crystal	system	method	remark	segregation energy from the energetically most favorable site in bulk rhodium (negative if exothermic) [eV]
Cu diffusion along the Σ5 (001) twist grain boundary in fcc Rh	-	RPBE	the same calculation in r2SCAN missed its lab check; may depend on the cell's width	-0.20
lithium interfacial diffusion at the coincidence-lattice interface of Rh(111) against Al-terminated Al2O3(0001) in its α phase	coincidence-site match of 3:1 surface cells, θ = 30°, Al2O3 strain -2.2%, -2.2%	PBEsol	the same calculation in r2SCAN missed its lab check; an idealized interface; the cell's two interfaces act on each other across the thin layer	-0.80